Computed values

hydroxylated hexagonal La2O3(0001), with 10.0 OH per nm², O atom (in C2H3O2; bonded to C, and to La of the surface; accepting an H bond from O) of the adsorbed product of the step OH* + AcOH → OAc* + H2O, coverage 0.83 per nm² / PBEsol ΔSCF on r²SCAN+rVV10 geometries (remark: its lab check passed, but had no case like this; one of several forms of this termination; the surface is metastable, as it has a lower form; the substrate's O line converged slowly; the product may have lower forms; a little less sure, as it converged slowly) / XPS chemical shift of O 1s from the substrate component 3.41 eV
amorphous indium-gallium oxide (3:1 In:Ga), O atom (neighbours In at 2.02 Å (which has 4 O), In at 2.10 Å (5 O), In at 2.12 Å (6 O); 3.16 Å from the defect) at an O vacancy (charge +2; the missing O was bonded to 2 In and 1 Ga; nearest metals Ga at 2.1 Å, In at 2.5 Å, In at 2.7 Å, In at 3.1 Å and In at 3.2 Å) / r²SCAN ΔSCF (remark: not checked against measurements; a learned potential made the glass; without the cell's charged background, about 0.2 eV higher per unit of positive charge) / O 1s XPS binding energy shift vs. the mean over O atoms in the defect-free film -0.37 eV
SiO2 on Si3N4, added O atom (bonded to 2 Si at 1.62 Å with an angle of 150°; 2.4 Å into the amorphous Si3N4 from the interface) at interstitial O (charge 0; 2.4 Å into the amorphous Si3N4 from the interface) in a stack / r²SCAN ΔSCF on HSE06 geometries (remark: atoms' shifts narrowly missed their lab check; one small model of the interface; atoms move off their sites; includes this model's interface dipole) / O 1s core-level shift with respect to the mean binding energy in the interior of a-SiO2 without the defect -0.72 eV
α-cristobalite SiO2(101) surface with 4.9 single silanol groups per nm², O atom (in C6H15O6Si; bonded to 2 O) of the adsorbed product of the step O-Si(OEt)3* + O3 → O-Si(OEt)2(OCHMe-OOOH)* (earlier: Si(OEt)4 binds at O-H and loses OEt as EtOH), adsorbate coverage of 0.61 per nm² / r²SCAN ΔSCF on r²SCAN+rVV10 geometries (remark: not checked against measurements; the product may have lower forms; less sure, as electrons probably drifted into a level that the hole pulls down) / ΔBE(O 1s) relative to the O atom bonded to 2 O atoms in O3(g) -6.32 eV / final-state (screening) contribution to the O 1s core-level binding-energy shift relative to O bonded to 2 O in gaseous O3 -2.08 eV